A C atom (bonded to 2 H, N and C; one of 3 alike) of intact adsorbed Hf(NEtMe)4 on clean ($\bar{1}$11) face of ZrO$_{2}$ in the monoclinic phase (surface concentration Γ = 0.75 nm⁻²) was studied in r2SCAN+rVV10, where its bond distance R(C–H) equals 1.10 Å, its bond distance R(C–N) equals 1.46 Å, its internuclear distance of the carbon-carbon bond equals 1.53 Å and its vertical offset Δz from the highest non-H atom of the pre-adsorption surface equals 4.0 Å.

Within optB88-vdW//r2SCAN+rVV10, the reaction aniline → NHPh* + H* (by N-H scission, opening one of the surface's Si-Ge bonds) on Si0.5Ge0.5(100)-(2×1), with one H on each dimer atom (1.22 nm² cell) (remark: not checked against measurements; one random arrangement of the alloy) is found to have a reaction energy before product desorption, relative to the separated reactants of -0.59 eV.